Computed values

reaction Ir(Cp)* + H* → Ir* + CpH* on Si-terminated IrSi(011) (axes b < a < c) | RPBE//rev-vdW-DF2 (remark: this method puts whole depositions too far uphill) | ΔrE for separately adsorbed species 1.42 eV
α-cristobalite SiO2(101) with 4.9 single silanols per nm², etch step (*O)3SiF + HCl(g) → (*O)2SiClF + *OH (HCl breaking the Si-O back bond), 1.63 nm² cell | r2SCAN+rVV10 | Bader charge of the reacting Si atom at the transition state 3.32 e | Bader charge of the reacting O atom at the transition state -1.55 e | Bader charge of the reacting Cl atom at the transition state -0.73 e | Bader charge of the reacting H atom at the transition state 0.64 e
surface reaction CH3CH2CHC(ads) → CH3CHCHC(ads) + H(ads) on C49-TiSi2(021) with Si termination (lattice parameters a < c < b) | harmonic transition-state theory on optB88-vdW//rev-vdW-DF2 (remark: the same calculation in rev-vdW-DF2 missed its lab check on barriers) | 200 °C forward rate constant, log10(k/s⁻¹) 5.2 | 300 °C forward rate constant, log10(k/s⁻¹) 6.5 | 400 °C forward rate constant, log10(k/s⁻¹) 7.5 | log10 of the reverse reaction rate per site in s⁻¹ at unit coverages and 300 °C 4.5
a free-standing (111) film of 3 cation layers cut from polar orthorhombic (Pca21) Hf0.5Zr0.5O2, polar axis c, Hf and Zr in alternate planes, with 1 × (OH⁻ added on the positive face and H⁺ added on the negative face) per 45 Å² cell | one-shot HSE06 on r2SCAN+rVV10 orbitals and geometries (remark: not checked against measurements; sensitive to the arrangement of H) | ionization energy shift with respect to the bare film (referenced to the bulk band edge, average of both faces) -0.60 eV
isolated neutral Ne–Ge diatomic system, pair energy minus the sum of the isolated-atom energies, lowest state found | scalar-relativistic r2SCAN (remark: not checked against measurements) | interaction potential at an internuclear distance of 0.45 Å 875.7 eV | interaction potential at an internuclear distance of 0.5 Å 644.6 eV | interaction potential at an internuclear distance of 0.6 Å 372.8 eV | interaction potential at an internuclear distance of 0.7 Å 228.8 eV | interaction potential at an internuclear distance of 0.8 Å 137.8 eV | interaction potential at an internuclear distance of 0.9 Å 82.00 eV
free-standing (001) slab of polar orthorhombic (Pca21) ZrO2 with 8 cation layers, P ∥ c, 1×2 cell, 1 O²⁻ moved (P− face → P+ face) per 53 Å² | one-shot HSE06 on r2SCAN+rVV10 orbitals and geometries (remark: not checked against measurements) | surface energy per unit area (mean of both faces) 1.76 J/m² | energy with respect to the bulk monoclinic (P21/c) phase 428.5 meV per cation | ΔE_bulk of the parent phase relative to the m-phase (P21/c) 62.4 meV per cation
isolated neutral He–Ta diatomic system, pair energy minus the sum of the isolated-atom energies, lowest state found | scalar-relativistic r2SCAN (remark: not checked against measurements; lacks spin-orbit coupling, which matters here) | interaction potential at an internuclear distance of 3.25 Å 0.053 eV
rutile GeO2 (space group No. 136), Ga interstitial migration, path: the lowest for long-range travel along one line, charge +3 | HSE (remark: a rival form or path lies close; not checked against measurements) | lowest principal value of the elastic dipole difference, saddle point minus orientation-averaged ground state (positive = expansive) -10.8 eV | ΔP2 (ΔP1 ≤ ΔP2 ≤ ΔP3), principal values of the saddle-point elastic dipole minus the orientation-averaged ground-state dipole, positive = expansive 1.3 eV | largest principal value of the saddle-point elastic dipole tensor relative to the orientationally averaged ground-state dipole tensor (positive for lattice expansion) 1.3 eV
isolated neutral He–W diatomic system, b = 0 trajectory on the lowest electronic state found, as a function of relative translational energy | scalar-relativistic r2SCAN (remark: not checked against measurements; lacks spin-orbit coupling, which matters here) | distance of closest approach at 1 eV 1.809 Å | distance of closest approach at 3 eV 1.476 Å | distance of closest approach at 10 eV 1.169 Å | distance of closest approach at 30 eV 0.924 Å | distance of closest approach at 100 eV 0.668 Å
gaseous Mo(CO)4(PMe3)⁺, doublet, cation of: tetracarbonyl(trimethylphosphine)molybdenum | ωB97X-D3(BJ) | zero point energy (ZPE) 4.036 eV
Ru(0001)-(2×2) with 0.25 ML of O in hcp sites, surface Ru atom (bonded to 9 Ru, and to S of the adsorbate; 1.2 Å below the adsorbate-free surface's top heavy atom) beside intact adsorbed EtSH, coverage 0.99 × 10¹⁴ cm⁻² | r2SCAN ΔSCF on r2SCAN+rVV10 geometries (remark: its lab check passed, but had no case like this) | binding energy of the Ru 3d5/2 photoemission line (zero at the Fermi level, calibrated using one measured line) 279.65 eV | binding energy offset of the ruthenium 3d5/2 photoemission peak from the substrate's own peak -0.35 eV | initial-state contribution to the Ru 3d5/2 core-level shift relative to the substrate peak -0.36 eV | core-hole screening contribution to the Ru 3d5/2 BE shift relative to the substrate signal 0.01 eV
antiparallel bilayer of SnS2 with its upper layer shifted 5/12 of the cell's long diagonal from AbC CbA stacking, under a vertical pressure of 4 GPa, sites lettered from the bottom, anions in capitals, AbC AcB is at 1/3 | r2SCAN+rVV10 (remark: not checked against measurements) | total energy (enthalpy) minus that of the AbC AcB stacking 28.52 meV per unit cell | vdW gap d_vdW (atomic plane to atomic plane) 2.685 Å | electrostatic potential of the top vacuum region relative to the bottom one 29.7 mV
gaseous As(NMe2) | PBE0-D3(BJ) (remark: a ground state's spin is unsure) | S–T gap (positive when the singlet is lower) -4.0 kJ/mol
InGaZnO4 (space group R3m) with 6.25% Ge substitution on the In sublattice (7.7×10²⁰ cm⁻³), crystalline, Ga and Zn in distinct layers, ordered neutral dopants, lattice constants fixed at pristine r2SCAN values, SOC neglected | r²SCAN (remark: not checked against measurements) | EF − EC (rigid-band approximation, undoped host at the same electron concentration) 1.000 eV | rigid-band density of states at the Fermi level of the undoped host at the same electron concentration 1.5e+21 per eV per cm³
clean Mo(110), reaction [C6H17N2Si]* + MoO2(acac)2 → acac* + [C6H17N2Si]MoO2(acac)* (MoO2(acac)2 = bis(acetylacetonato)dioxomolybdenum) at a full inhibitor layer of bis(dimethylamino)dimethylsilane (bound by SiMe2(NMe2)2 → SiC6H17N2* + ½ H2; 2.0 per nm²), surface cell area 1.54 nm² | r2SCAN+rVV10 (remark: not checked against measurements; from a constrained structure, not a true saddle; the adsorbed precursor is ionized, so this holds only at about one per cell) | activation barrier from the adsorbed state 3.68 eV
Si DB with Si_2O backbonding near the Al2O3/Si(001) interface, 0.6 Å into the Si from interface 2, the lower (001) face of Si against Al2O3, total charge 0, reaction: Si• + H2 → Si-H + H | r2SCAN + harmonic transition-state theory (remark: one path at one site in one model; the released atom ends up bonded, not free; only H's modes are counted; no tunnelling; the same calculation in HSE06 missed its lab check) | deuterium kinetic isotope effect (kH/kD) on the forward rate constant at 125 °C 5.1 | deuterium kinetic isotope effect (kH/kD) on the forward rate constant at 400 °C 2.9
fluorinated monoclinic HfO2(-111) surface with 18.3 F atoms per nm², one impact of a neutral 25 eV Ar atom, incident along the normal, aimed at a point 0.1 Å from the highest Hf atom, on a line that passes 0.54 Å from F 1.8 Å above the top and 0.10 Å from Hf at the top, slab at 0 K | r²SCAN (remark: not checked against measurements; one trajectory, not a mean) | net energy change of the relaxed slab plus any departed species at rest, relative to the pristine slab and the free projectile 1.23 eV
a-In–Ga–Zn–O with cation ratio In:Ga:Zn = 1:1:2, Zn atom (bonded to 4 O; 3.87 Å from the defect) at an O vacancy holding one H (charge -1; as H on metal; the missing O was bonded to 2 In and 2 Zn; nearest metals Zn at 1.6 Å, In at 1.9 Å, Zn at 2.3 Å, In at 2.8 Å and Zn at 3.5 Å) | LAK on r2SCAN geometries (remark: such values missed their lab check; a learned potential made the glass; metals trap two of the electrons, and in HSE06 such forms are almost never as stable as charge +1) | QCC C_Q for Zn-67 21.5 MHz
gaseous Rh(acac)(CO), name: (acetylacetonato)(carbonyl)rhodium | ωB97X-D3(BJ) | Hirshfeld charge of the rhodium atom 0.26 e | net charge on the acac moiety from Hirshfeld population analysis -0.19 e | Hirshfeld partial charge on the carbonyl (CO) ligand -0.07 e
the gas-phase dissociative ionization e⁻ + ZnMe(hfac) → Zn(hfac) + CH3⁺ + 2 e⁻, hfac: hexafluoroacetylacetonato | r2SCAN-D4//ωB97X-D3(BJ) (remark: not checked against measurements) | thermodynamic energy threshold E_thr at 0 K 13.11 eV
TaN(001)/m-HfO2(001)/TaN(001) stack, model's only Ta atom bonded to five N and one Hf in the electrode in a stack | PBEsol on r2SCAN geometries (remark: atoms' shifts narrowly missed their lab check; one small model of the interface; the stack has a lower, rebuilt form) | Ta 4f binding-energy shift in the initial-state approximation with respect to the mean peak position in the electrode interior 0.06 eV
CHCHCHCHCH(ads) → CHCHCHCCH(ads) + H(ads) on the Cu(111) surface | optB88-vdW//rev-vdW-DF2 (remark: not checked against measurements) | ΔrE for separately adsorbed species 0.45 eV
Si dangling bond (backed by two O and one Si) with added Cl near the interface of SiO2 on Si0.75Ge0.25(110) strained to Si, a-SiO2 side of interface 1, d = 1.4 Å | HISS (remark: one site in one model; shallow levels aren't counted; a lower structure may be missing) | stable charge state for EF from EV to EC in Si0.75Ge0.25 0.00 e
amorphous Si3N4 with 4.3 NH2 and 4.3 NH per nm², reaction CF3COOH → C2O2F3* + H*, 1.16 nm² cell | ωB97M-V//r2SCAN+rVV10 (remark: not checked against measurements; its edge-sharing tetrahedra may be unusually reactive; one patch of a glass that a learned potential made; the slab has a lower form) | adsorbed-product state energy with respect to the isolated reactants -1.33 eV